* (2×2)-O_hcp/Ru(0001) at θ_O = 0.25, surface Ru atom (bonded to 9 Ru, and to O of the adsorbate; 1.2 Å below the adsorbate-free surface's top heavy atom) beside intact adsorbed MeSO3H, adsorption density 0.99 nm⁻²: r2SCAN+rVV10 (remark: at best metastable, as a reacted form is lower) Ru-Ru bond length (min) 2.57 Å, Ru-Ru bond length (max) 2.72 Å, substrate–adsorbate bond distance d(Ru–O) 2.17 Å